DFT results

| crystal | symmetry | method | average on-site plus induced spin moment μs per Cu [μB] | average on-site plus induced spin moment μs per Rh [μB] |
|---|---|---|---|---|
| BaCu₃Rh₄O₁₂ | Im-3, No. 204 | r²SCAN | 0.55 | 0.70 |